MgZrO₃ (R3c) | r2SCAN (on a learned potential's structures, which DFT didn't relax again where its forces were small, with any size correction from that potential's own relaxations) | migration barrier for interstitial H in all three directions: 0.7 eV